First-principles data

interstitial-type O defect near the boundary of non-crystalline HfO2 on non-crystalline In2O3, 1.1 Å into the amorphous In2O3 from interface 2, bonded to 2 In + 1 O at charge +2, bonded to 1 Hf + 3 In at charge -2 by TASK (remark: one site in one model; shallow levels aren't counted; includes a wider rearrangement of the stack; the defect moves or rebonds away from this site; its depth differs with its charge) → equilibrium charge state for EF = E_VBM of a-In2O3 2 e, thermodynamically stable charge state for EF at the a-In2O3 CBM -2 e